Computed values

Formula & Symmetry & Case & Functional & Remark & Result \\
\hline
ordered Hf0.5Zr0.5O2 & Pc & F at the O position, polar orthorhombic phase, Hf and Zr in alternate (001) planes, charge -1, on the O site with 2 Zr at 2.03 to 2.16 Å and 1 Hf at 2.13 Å, atom: F with 2 Zr at 2.21 to 2.24 Å, 1 Hf at 2.26 Å and 6 O at 2.44 to 2.84 Å, part of the defect & DFT (r2SCAN) & - & QTAIM atomic charge of F in the ground state -0.81 e \\
gas-phase reaction Ir(dmp)3 → Ir(dmp)2 + dmp & - & dmp: 3-dimethylaminopropyl & a collision-limit estimate on ωB97M-V//PBE0-D3(BJ) & not checked against measurements & log10 of an upper bound on the high-pressure rate constant in s⁻¹ at 200 °C -9.1; log10 of an upper bound on the high-pressure rate constant in s⁻¹ at 300 °C -3.5; log10 of an upper bound on the high-pressure rate constant in s⁻¹ at 400 °C 0.4 \\
model native oxide of Cu: Cu2O(100), bridging OH coverage 5.6 per nm² & - & inhibitor layer of acetic acid (bound by AcOH + OH* → C2H3O2* + H2O), A = 1.43 nm² per cell & optB88-vdW//r2SCAN+rVV10 & r2SCAN+rVV10 missed its lab check on layers' densities and losses & saturated surface coverage, with filling stopped when sites run out or the energy gain per further molecule is more than 0.7 eV below that of the first 5.6 molecules per nm² \\
hafnium nitride (HfN) & Fm-3m & Ni at the N position, rich limits from the elemental reference phases or the onset of spontaneous vacancy formation, neglecting secondary compound phases & PBEsol on r2SCAN geometries & not checked against measurements & heat of solution of bulk nickel at the Hf-rich limit 1.58 eV; heat of solution of bulk nickel at the N-rich limit 3.48 eV \\
BaHg2Tl2 & P42/mnm & r2SCAN structure & PBEsol + Boltzmann transport with a constant mean free path & the same calculation in r2SCAN missed its lab check; the mean Hall coefficient's sign depends on the scattering that is assumed & effective carrier density derived from the magnitude of the averaged Hall coefficient at 295 K 5.86 ×10²² cm⁻³; Hall mobility at 295 K divided by the mean free path in nm 0.346 cm²/Vs \\
zinc selenide (ZnSe) & F-43m & (111) ISF, biaxially stretched by 2% in the plane & PBEsol on r2SCAN geometries & not checked against measurements & fault energy per unit area 24.8 mJ/m² \\
bare monoclinic ZrO2(-111) & - & Cl atom (bonded to 2 Zr of the surface) of the adsorbed product of the step MoO2Cl2 → MoO2Cl* + Cl*, coverage 0.75 per nm² & HSE06 ΔSCF on r2SCAN+rVV10 geometries & its lab check passed, but had no case like this; the product may have lower forms & Cl 2p3/2 core-level binding energy (CLBE, from the surface's pre-adsorption vacuum level, aligned to one measured peak) 203.25 eV \\
CHCCHC* → 2 CHC* on O-precovered Ru(0001) (3.9 O/nm²) & - & in-plane cell area 1.02 nm² & harmonic transition-state theory on r2SCAN+rVV10//rev-vdW-DF2 & the same calculation in rev-vdW-DF2 missed its lab check on clean surfaces' barriers; the layer rearranges into a higher form than its reference, and a lower one may exist & log10(k_f/s⁻¹) at 200 °C -2.4; log10(k_f/s⁻¹) at 300 °C 0.4; log10(k_f/s⁻¹) at 400 °C 2.4; log10 of the site-normalized backward rate constant in s⁻¹ at unit coverages, 300 °C 2.9 \\
amorphous In-Ga-Zn-O (In:Ga:Zn = 2:1:1) & - & In atom (bonded to 6 O; 3.76 Å from the defect) at an O vacancy (charge +2; the missing O was bonded to 1 In and 2 Ga; nearest metals Ga at 2.3 Å, In at 2.5 Å, Ga at 2.6 Å, In at 3.1 Å and In at 3.6 Å) & DFT (r2SCAN) & not checked against measurements; a learned potential made the glass; without the cell's charged background, about 0.2 eV higher per unit of positive charge; with the core hole its sign may differ & In 1s binding energy shift without final-state effects, relative to the In average in the defect-free film -0.40 eV; defect-induced initial-state shift in the In 1s binding energy of the same atom -0.18 eV \\
gaseous TaOBr & - & name: bromooxotantalum & PBE0-D3(BJ)//ωB97X-D3(BJ) & not checked against measurements & VDE of the anion 1.86 eV \\
Al(iPr-amd)I2 adsorbed on Al-terminated θ-CuAl2(001) & - & iPr-amd: N,N'-diisopropylacetamidinate & rev-vdW-DF2 & this method missed its lab check; some starts fell apart, so it may be short-lived & adsorption energy (negative values indicate binding) -1.40 eV; ΔE_f (vs. Al(s), CH4(g), NH3(g), HI(g), H2(g)) 1.86 eV \\
an O vacancy near the interface of amorphous HfO2 on amorphous InGa3Zn2O8 & - & 1.4 Å into the amorphous InGa3Zn2O8 from interface 1 & DFT (r2SCAN) & one site in one model; a metastable level in HSE06; the glass itself may hold the carrier; includes a wider rearrangement of the stack; the same calculation in HSE06 missed its lab check & thermodynamic transition level ε(+1/0) relative to the valence band maximum of amorphous InGa3Zn2O8 1.42 eV \\
glassy SiO2 & - & reaction Si-O + HBr → Si-Br + H-O of one molecule with one Si-O bond, for one 1.64 Å Si–O bond chosen for its low-energy transition state, attacked Si coordinated by 4 O, leaving O by 2 Si, Si–O–Si angle 128° & r2SCAN on r2SCAN+rVV10 geometries & the same calculation in r2SCAN+rVV10 missed its lab check on reaction energies; a learned potential made the glass & ΔE_r with respect to the isolated gas molecule and the empty glass host (exothermic if < 0) 0.32 eV \\
amorphous Al2O3 film surface with an areal OH density of 7.2/nm² & - & reaction [C4H12NSi]* + Mo(C6H6)2 → [C4H12NSi]Mo(C6H6)* + C6H6 at a full inhibitor layer of bis(dimethylamino)dimethylsilane (bound by SiMe2(NMe2)2 + H* → SiC4H12N* + C2H7N; 1.8 per nm²), lateral cell area 1.11 nm², under 10 Pa of gas & transition-state theory on HSE06-D3(BJ)//r2SCAN+rVV10 & not checked against measurements; a structure isn't fully relaxed; from a constrained structure, not a true saddle; one patch of a glass that a learned potential made; the slab has a lower form; the true top may be higher; with estimated vibrations & lg of the reactive collision probability at the surface at 250 °C -22.5 \\
otherwise clean Si(001)-(2×1) surface & - & band of the Ge-H stretch of GeH bonded to three Si (one mode per cell) at the reacting site before the step Cl* + H* → HCl(g) (at neighbouring atoms of two dimers in one row (Si-Cl and Ge-H)), in-plane cell area of 2.4 nm² & DFT-PBEsol & not checked against measurements & I_IR per cell (E ⊥ surface) 13 km/mol \\
hydroxylated monoclinic HfO2 (-111) facet with 2.3 terminal OH and 2.3 μ-OH groups per nm² & - & surface O atom (bonded to 3 Hf, and to Cl of the adsorbate; 1.1 Å below the adsorbate-free surface's top heavy atom) beside intact adsorbed ClF3, adsorbed at an areal density of 0.76/nm² & PBEsol ΔSCF on r2SCAN+rVV10 geometries & its lab check passed, but had no case like this; partly dissociated, with a bond stretched by over 18%; at best metastable, as a reacted form is lower & O 1s core-level binding energy (CLBE, from the surface's pre-adsorption vacuum level, aligned to one measured peak) 536.27 eV; XPS chemical shift of O 1s from the substrate component 0.92 eV \\
Pd monomer on Pd(100) & - & - & DFT-PBEsol & the same calculation in r2SCAN+rVV10 missed its lab check on barriers & ΔE_hop, easy direction 0.832 eV; activation energy for adatom exchange with a surface atom 0.934 eV \\
HfBe5 & P6/mmm & cell and coordinates from the r²SCAN meta-GGA & DFT (r2SCAN) & - & (ρ₀λ)_a, constant mean free path 17.0 ×10⁻¹⁶ Ω m²; resistivity–mean free path product for transport along c, constant-λ approximation 21.3 ×10⁻¹⁶ Ω m²; ρλ product (constant mean free path, from the direction-averaged conductivity) 18.2 ×10⁻¹⁶ Ω m² \\
antipolar Pbca-ZrO2 with 6.25% of the host cations replaced by chromium and 1.56% of the oxygen sites left vacant to compensate & - & zero stress, one Zr30Cr2O63 special quasirandom structure (SQS) & DFT (LDA) & not checked against measurements & energy relative to the polar orthorhombic Pca2_1 phase -4.6 meV per formula unit \\
MgF2(110) surface & - & reaction Mg* + 2 F* + Ga(NMe2)3(g) → Mg vacancy + MgF(NMe2)(g) + GaF(NMe2)2(g) at a top Mg atom (originally bonded to 5 F), surface area of 1.58 nm² per cell & RPBE//r2SCAN+rVV10 & r2SCAN+rVV10 missed its lab check on which materials etch & energy of the overall reaction per atom removed 4.89 eV \\
amorphous In-Zn oxide (In:Zn = 1:2) & - & O atom (bonded to 4 In at 2.11 to 2.27 Å), defect-free, quenched sample 2 & LAK on r2SCAN geometries & such values missed their lab check; a learned potential made the glass & C_Q(¹⁷O) 2.07 MHz \\
vapor-phase conversion of GaF3 and SiH3 into GaF2 and SiH3F by an abstraction mechanism & - & - & r2SCAN-D4//ωB97X-D3(BJ) & - & ΔH_r(T = 298 K) -110.0 kJ/mol \\
H/Ge(110) at a coverage of one H on every top-layer Ge atom & - & etch step (*Ge)(*GeH)2GeH + HF(g) → (*GeH)2GeHF + *GeH (HF breaking the Ge-Ge back bond), simulation cell of 1.36 nm² & RPBE//r2SCAN+rVV10 & r2SCAN+rVV10 missed its lab check on barriers & intrinsic activation barrier (referenced to the adsorbed reactants) 1.77 eV; TS energy relative to isolated reactants 1.78 eV; E_a,rev 1.43 eV \\
amorphous InGaZnO4 (cooled at 270 K/ps) & - & Ga atom (bonded to 4 O; 3.63 Å from the defect) at an O vacancy (charge +2; the missing O was bonded to 1 Ga and 2 Zn; nearest metals Ga at 2.0 Å, Ga at 3.0 Å, Zn at 3.0 Å, Zn at 3.0 Å and Ga at 3.1 Å) & LAK on r2SCAN geometries & such values missed their lab check; a learned potential made the glass; includes a lasting rearrangement of the glass & ⁷¹Ga QCC (C_Q) 12.5 MHz \\